DFT results

| Formula | Space group | Theory | Formation energy from the elements [eV/atom] |
|---|---|---|---|
| Ba2Pd4AgIn3 | P-4m2 | r²SCAN | -0.6 |
| RbKSc2S4 | No. 187 | r²SCAN | -2.0 |